First-principles data

Rh(111) surface carrying 4.0 adsorbed iodine atoms per nm², with no termination before adsorption, reaction HI(g) → I(surface) + 1/2 H2(g), in-plane supercell area: 0.75 nm2 by r²SCAN+rVV10 (remark: this method missed its lab check; r2SCAN+rVV10's magnetism here may be an artefact) -> mean energy of reaction for building up this coverage from zero -2.43 eV
Pd(111) surface carrying 1.3 adsorbed oxygen atoms per nm², with no termination before adsorption, reaction 1/2 O2(g) → O(surface), in-plane supercell area: 0.79 nm2 by r²SCAN+rVV10 (remark: this method missed its lab check; its electronic state is in doubt; r2SCAN+rVV10's magnetism here may be an artefact) -> mean energy of reaction for building up this coverage from zero -1.35 eV